Relaxed structures from a DFT study of one W atom on free-standing pristine monolayer 1T-PtS2

They can include metastable forms and reference structures, such as a clean host or a free molecule. Learned potentials proposed many of the starting structures, and made any amorphous part.

A slab (16 Pt and 32 S atoms), relaxed in r2SCAN+rVV10:
48
Lattice="14.0943 0 0 -7.0471 12.206 0 0 0 16" pbc="T T F"
S -4.146 11.845 6.569
S -0.843 11.785 6.65
S 2.6 11.785 6.649
S 5.902 11.845 6.568
S 0.878 2.511 6.748
S 0.879 8.663 6.709
S 4.386 2.59 6.754
S 11.465 2.59 6.753
S 7.926 2.655 6.754
S -0.882 5.595 6.756
S 2.639 5.594 6.756
S -2.652 8.647 6.767
S 4.409 8.647 6.768
S 6.18 5.696 6.853
S 9.671 5.696 6.852
S 7.926 8.948 7.231
Pt -2.579 10.734 7.918
Pt 0.878 10.725 7.926
Pt 4.336 10.734 7.917
Pt 2.639 1.483 7.982
Pt 13.212 1.483 7.982
Pt 6.173 1.583 7.963
Pt 9.679 1.583 7.963
Pt -2.634 4.599 8.028
Pt 0.879 4.56 7.993
Pt 4.391 4.599 8.028
Pt -0.866 7.642 7.986
Pt 2.623 7.642 7.986
Pt 7.926 4.648 8.075
Pt -4.356 7.702 8.155
Pt 6.113 7.702 8.155
Pt 7.926 10.398 9.047
S 4.442 0.526 9.203
S 7.926 0.543 9.188
S 11.409 0.526 9.203
S 0.878 6.61 9.231
S -0.838 9.695 9.206
S 2.595 9.696 9.206
S 0.878 0.519 9.3
S -0.869 3.539 9.253
S 2.626 3.539 9.253
S 6.155 3.585 9.277
S 9.696 3.584 9.276
S -2.58 6.62 9.29
S 4.337 6.62 9.29
S 7.926 6.666 9.399
S -4.032 9.726 9.432
S 5.789 9.727 9.432
